First-principles data

[optB88-vdW] tetragonal GeS2 [I-42d] (remark: doubtful: it relaxed to a cell whose proportions differ from the given one's by over 8%; without LO-TO splitting): highest zone-center phonon frequency = 377 cm⁻¹